Computed values

Formula	Symmetry	Functional	Computed energy band gap [eV]	measured
C10H10CdCl4N2	C2/c	HSE06	2.94	-
Fr2YbBr4	I4/mmm	HSE06	2.57	-
ordered Ba0.25Sr0.75S	Cmmm	HSE06	3.30	-
Sr2MnZrO6	Fm-3m	HSE06	3.36	-
HgCr2(P2O7)2	P-1	HSE06	3.27	-
K2Cu2OsO6	R-3m	HSE06	0.55	-
LiScBr4	P2/m	HSE06	3.60	-
C8H6ClN3O2S4	P-1	r2SCAN+rVV10	1.61	-
C12H20Si2	C222_1	r2SCAN+rVV10	5.13	-
Tl2Sc2PaS6	C2/m	HSE06	1.68	-
PbGe2Cl6	C2/c	r2SCAN+rVV10	3.29	-
Na2HPO4·H2O	P-1	HSE06	6.83	-
Ni3CoSe4	P-43m	HSE06	0.00	-
C16H30N4O2S2	P-1	HSE06	3.84	-
TeO2	Pnma	HSE06	4.25	TeO2 (α, P41212): optical gap = 3.75 eV
SrCuAsF	P4/nmm	HSE06	0.00	-
LiPbGdSe3	C2/m	HSE06	2.03	-
Zr3PS3	I4_132	HSE06	0.24	-
ScPaI6	C2/m	HSE06	0.97	-
Cs3PdH7	P4/mbm	r2SCAN	2.30	-
AgZn2	Cmcm	r2SCAN	0.00	-
CsSrAg2Te4	I4mm	r2SCAN+rVV10	0.00	-
Ag2CoV2Se6	C2/m	HSE06	0.69	-
Eu2Cl5	C2/c	HSE06	0.16	-
BaPtCl4	I-4m2	HSE06	3.46	-
AgCuIn2S4	I-4	HSE06	1.25	-
Tl6CdF8	R-3	HSE06	4.10	-
Ba2InUS6	P21/c	HSE06	2.18	-
Sr3Au2Al3	Cmcm	r2SCAN	0.00	-
NaHSe2	P1	HSE06	2.12	-
Ba5Ga6F2	P-3c1	HSE06	0.88	-
Bi(SO4)F	Pnma	HSE06	5.71	-